orthorhombic LaTaO4, La_{i}, in the growth that favours it most; r2SCAN with HSE06 band edges (remark: further charges may be stable; The perfect crystal gains by a distortion that a defect or a carrier set off in another calculation, so it is probably unstable at 0 K, and these numbers are for the undistorted form); formation energy with Fermi level at valence band top (charge +3): -8.06 eV
ferroelectric orthorhombic ZrO2, V_{Zr}; r2SCAN with HSE06 band edges (remark: further charges may be stable); transition level above valence band (+2/+1): 0.29 eV; transition level below conduction band (+2/+1): 5.21 eV; transition level above valence band (+1/-1): 1.37 eV; transition level below conduction band (+1/-1): 4.12 eV; transition level above valence band (-1/-2): 1.77 eV; transition level below conduction band (-1/-2): 3.73 eV
Ti4CN3 (P2/c, no. 13), neutral V_{N}, site 2f at 0.5 0.87 0.25, N-rich; r2SCAN; formation energy: 2.9 eV
zircon-type LuVO4 (I4_1/amd, no. 141), v_{V}, in the growth that favours it most; r2SCAN with HSE06 band edges (remark: further charges may be stable); formation energy with Fermi level at valence band top (charge -3): 16.94 eV; formation energy with Fermi level at valence band top (charge -4): 20.91 eV; formation energy with Fermi level at valence band top (charge -5): 24.91 eV
Ru2Si3 (Pbcn), (100) surface, ending in half a plane of Si over Si and Ru, from the bulk band edges; r2SCAN; electron affinity: 4.3 eV
AlTa2O6 (P4_2/mnm, no. 136), (0 0 1) slab, TaO2 termination above AlO2; r2SCAN; surface energy: 1.9 J/m²
ZnSeO4·H2O (C2/c, no. 15), (1 1 1) slab, H termination above H, O, O and O, from the bulk band edges; HSE06; ionization energy: 8.9 eV
MgGa (I4_1/a, no. 88), neutral V_{Ga}, Ga-rich; r2SCAN; formation energy: 0.9 eV